First-principles data

r2SCAN run on Mn2CoB2 in P4/mbm, tetragonal finished: real part of the relative permittivity at 633 nm = 1.0, imaginary part of the relative permittivity at 633 nm = 21